First-principles data

GGA-PBEsol gives the Ti$_{5}$Ni$_{7}$(10$\bar{1}$0) surface (P$\bar{3}$m1) (4.1 Å thick film) a DOS near E$_{F}$ (about ±0.2 eV) of 1.322 states/eV per atom.

r2SCAN meta-GGA gives the Cu$_{6}$Zn$_{5}$Al(010) surface (Cmmm) (18.9 Å thick film) a specific surface energy of 1.36 J/m².

DSH gives Mg substituting for Zr in reidite (ZrSiO4) (I41/a) (1 in 8) a calculated largest gap near E$_{F}$ of 5.385 eV, a calculated energy gap between occupied and unoccupied states of 0.224 eV, a total spin moment per cell of 2 μ_B and a maximum local spin moment of 0.321 μ_B. In the lab, undoped ZrSiO4 (phase not stated) shows a band gap of 6.5 eV (approximate).

PBEsol+DMFT predicts that ScNi$_{6}$P$_{4}$ (P$\bar{6}$m2) has a maximum PM-phase persistent d-shell moment of 0.043 μ_B and a maximum equal-time d-shell moment of 1.004 μ_B.